PBEsol ΔSCF on r²SCAN+rVV10 geometries run on pristine ruthenium (0001) substrate, Ti atom (in Cl3Ti; bonded to 3 Cl, and to Ru of the surface) of the adsorbed product of the step TiCl4 → TiCl3* + Cl*, adsorbed at a surface density of 0.99 × 10¹⁴ per cm² (remark: its lab check passed, but had no case like this; its calibration, in a metal, may not carry over; the product may have lower forms; less sure for a transition metal in a compound) finished: binding energy Eb of the titanium 2p3/2 level with respect to the Fermi energy after calibration to one experimental line = 454.52 eV
LAK on r²SCAN geometries run on amorphous InGaZnO4 with a low mass density of 5.24 g cm⁻³, Ga atom (neighbours O at 1.78 and 1.91 Å; H at 1.71 Å; nearest metal Ga at 2.96 Å; 1.69 Å from the defect) with the most spin in its sphere at an O vacancy holding one H (charge 0; as H on metal; the missing O was bonded to 2 Ga and 1 Zn; nearest metals Ga at 1.7 Å, Ga at 1.8 Å, Zn at 3.1 Å, Zn at 3.4 Å and In at 3.8 Å) (remark: not checked against measurements; a learned potential made the glass; the isotropic part lacks core polarization; this form is never the stable one in HSE06) finished: ⁶⁹Ga isotropic hyperfine coupling constant = 1991 MHz, gallium-69 principal hyperfine value of least magnitude = 1914 MHz, ⁶⁹Ga hyperfine coupling Ayy (intermediate-magnitude principal value) = 1917 MHz, largest-magnitude principal component of the gallium-69 hyperfine interaction = 2143 MHz
DFT-PBEsol run on surface-hydroxylated α-Al2O3(0001) with bridge-bonded OH at an areal density of 15.3 nm⁻², band of the O-H stretch of OH bonded to two Al (one mode per cell) at the reacting site after the step O-H* + Hf(MeCp)2Me(OMe) → O-Hf(MeCp)2(OMe)* + CH4, cell area 1.4 nm² (remark: not checked against measurements; the product may have lower forms; rough, from few k-points) finished: sum of the two in-plane components of the infrared intensity per cell = 40 km/mol
transition-state theory on rev-vdW-DF2//r²SCAN+rVV10 run on a-SiO2 (4.1 Si-CH3/nm²), etch step (*O)3Si(CH3) + HF(g) + HF(g) → (*O)2SiF(CH3) + *OH + HF(g) (HF breaking the Si-O back bond, with a second HF as the proton's relay), four-coordinate Si site, Si-O = 1.61/1.64/1.66 Å and Si-C = 1.84 Å in the initial state, 1.66 Å bond dissociates, 1.45 nm² periodic cell (remark: r2SCAN+rVV10 missed its lab check on barriers; may include the release of crowding strain; one patch of a glass that a learned potential made; one site of one small amorphous model) finished: log10 of the elementary-step rate constant in s⁻¹ from the adsorbed state at T = 25 °C = -4.6, log10 of the elementary-step rate constant in s⁻¹ from the adsorbed state at T = 250 °C = 2.0, log10 of the elementary-step rate constant in s⁻¹ from the adsorbed state at T = 600 °C = 5.4
RPBE//rev-vdW-DF2 run on SiH3SiH2 adsorbed on Mo(110) precovered with 10.7 Si per nm², 1.12 nm² cell (remark: the same calculation in rev-vdW-DF2 missed its lab check on clean surfaces) finished: formation energy (reference species: SiH4(g), H2(g)) = -0.25 eV, change in adsorbate binding energy from the clean surface (positive = weakened, negative = strengthened) = 1.35 eV
DFT-r2SCAN run on gallium arsenide (GaAs) (F-43m, #216), magnesium on the gallium sublattice at the As-core 30° Shockley partial dislocation, Burgers vector 1/6⟨112⟩, line along ⟨110⟩, glide plane (111), core structure: glide set, with its core atoms paired along the line, one defect per 16.0 Å of line finished: dNN(Mg), bulk, q = -1 = 2.54 Å, Löwdin charge of Mg in the bulk, charge state -1 = 1.43 e
r²SCAN molecular dynamics run on (110)-oriented Si slab with each top Si atom singly terminated by H, recoil ejection of SiH from the surface, kick 50° from the outward normal at a random open azimuth to the group SiH as a whole, which has 3 Si-Si bonds to the surface and whose Si lies 1.22 Å below the highest atom, 1.25 nm² cell at 0 K, one trajectory after a recoil of 12.64 eV finished: magnetic moment enclosed by the atom-centred spheres of the SiH at a simulation time of 8.91 fs = 0.00 Bohr magnetons, magnetic moment enclosed by the atom-centred spheres of the SiH at a simulation time of 18.6 fs = 0.00 Bohr magnetons, magnetic moment enclosed by the atom-centred spheres of the SiH at a simulation time of 28.6 fs = 0.02 Bohr magnetons, magnetic moment enclosed by the atom-centred spheres of the SiH at a simulation time of 40.76 fs = 0.00 Bohr magnetons, magnetic moment enclosed by the atom-centred spheres of the SiH at a simulation time of 54.9 fs = 0.00 Bohr magnetons, magnetic moment enclosed by the atom-centred spheres of the SiH at a simulation time of 70.25 fs = 0.20 Bohr magnetons
DD-RSH-CAM run on monoclinic hafnium oxide, B_{O} center, Wyckoff position 4e, coordinated by 3 Hf and 1 O at an average distance of 2.19 Å finished: nearest-neighbour distance dNN of B (neighbour: O), charge +5 = 1.41 Å, distance of the B atom from the lattice site, charge +5 = 2.23 Å, nearest-neighbour distance dNN of B (neighbour: O), charge +3 = 1.47 Å, distance of the B atom from the lattice site, charge +3 = 1.38 Å, nearest-neighbour distance dNN of B (neighbour: O), charge +1 = 1.54 Å, distance of the B atom from the lattice site, charge +1 = 1.37 Å